Computed values

Within HSE06, a Ge dangling bond (backed by three Ge) with Sb in place of the Ge near the interface of GeO2 on Ge(001) (1.4 Å into the Ge from interface 2) (remark: one site in one model; not checked against measurements) is found to have a passivation reaction energy (negative if exothermic) exchanging atoms with rhombohedral Sb and Ge (Fermi level at mid-gap of Ge) of -0.57 eV.